Calculated properties

LAK on r2SCAN geometries predicts that an O atom (bonded to 1 Ga and 3 Zn; 4.00 Å from the defect) at an O vacancy holding two H (charge 0; as two H on metals; the missing O was bonded to 2 In and 1 Zn; nearest metals In at 2.0 Å, Zn at 2.1 Å, In at 2.1 Å, Zn at 3.6 Å and Zn at 3.6 Å) in amorphous InGaZnO4 with a low mass density of 5.53 g cm⁻³ (remark: such values missed their lab check; a learned potential made the glass) has a ¹⁷O C_Q of 2.60 MHz.